Computed values

At the r2SCAN ΔSCF level, an In atom (neighbours O at 2.09, 2.16, 2.16, 2.18, 2.18 and 2.52 Å; nearest metal Ga at 3.06 Å) in InGaZnO<sub>4</sub> (amorphous, low density, 5.53 g/cm³) (defect-free quenched configuration #6) (remark: not checked against measurements; a learned potential made the glass) shows an In 3d XPS binding energy shift vs. the mean over In atoms in the defect-free film of -0.03 eV.

At the LAK ΔSCF on r2SCAN geometries level, an In atom (neighbours O at 2.00, 2.06, 2.10, 2.18 and 2.33 Å; nearest metal In at 3.24 Å; 2.87 Å from the defect) at interstitial H (charge +1; as a hydroxyl; nearest metals In at 2.5 Å, In at 2.6 Å, In at 2.7 Å, In at 2.9 Å and In at 3.0 Å) in amorphous ternary oxide containing indium and zinc in a mole ratio of 5 to 1 (remark: not checked against measurements; a learned potential made the glass; without the cell's charged background, about 0.2 eV higher per unit of positive charge) shows an In 3d XPS binding energy shift vs. the mean over In atoms in the defect-free film of 0.16 eV.

At the HSE06 ΔSCF on r2SCAN geometries level, an In atom (with a share of the trapped electrons; neighbours O at 2.12, 2.15, 2.18 and 2.62 Å; nearest metal In at 2.72 Å; 2.85 Å from the defect) at interstitial H (charge -1; as a hydroxyl; nearest metals Ga at 2.4 Å, In at 2.5 Å, In at 2.8 Å, Ga at 2.9 Å and Ga at 3.0 Å) in amorphous ternary oxide containing indium and gallium in a mole ratio of 1 to 2 (remark: not checked against measurements; a learned potential made the glass; it may ionize in a larger cell; metals trap two of the electrons, and in HSE06 such forms are almost never as stable as charge +1; without the cell's charged background, about 0.2 eV higher per unit of positive charge) shows an In 3d XPS binding energy shift vs. the mean over In atoms in the defect-free film of -0.90 eV.

At the r2SCAN ΔSCF level, an In atom (neighbours O at 2.06, 2.16, 2.17 and 2.21 Å; H at 1.78 Å; nearest metal Zn at 3.09 Å; 1.78 Å from the defect) at interstitial H (charge -1; as H on metal; nearest metals In at 1.8 Å, In at 2.3 Å, Zn at 2.4 Å, Zn at 3.0 Å and Zn at 3.1 Å) in non-crystalline In–Ga–Zn oxide with [In]:[Ga]:[Zn] = 2:1:1 (remark: not checked against measurements; a learned potential made the glass; usually not the lowest form at this charge; without the cell's charged background, about 0.2 eV higher per unit of positive charge) shows an In 3d XPS binding energy shift vs. the mean over In atoms in the defect-free film of -0.07 eV.